| compound | symmetry | system | functional | remark | result |
|---|---|---|---|---|---|
| fluorinated monoclinic HfO₂(1̄11) with a surface F density of 18.3 × 10¹⁴ cm⁻² | - | surface Hf atom (bonded to 4 F and 4 O; 2.2 Å below the adsorbate-free surface's top heavy atom) beside intact adsorbed EtCOOH, surface coverage 0.76 nm⁻² | r2SCAN on r2SCAN+rVV10 geometries | the surface is metastable, as it has a lower form; a bond of the surface opens | Bader charge on Hf in the ground state 2.73 e; Hf Bader charge (core-hole state, incl. hole charge) 2.92 e |
| 4H-SiC | P63mc | Si on C's site next to interstitial O, 4H polytype, charge 0, on the C site with 4 Si at 1.89 Å, atom: Si with 1 O at 1.61 Å and 3 Si at 2.11 to 2.14 Å, part of the defect | HSE06 ΔSCF on r2SCAN geometries | such values missed their lab check; the frozen core may make Si's shifts 10 to 20% too large | Si 2p binding energy minus its site-averaged value in the defect-free lattice -2.27 eV |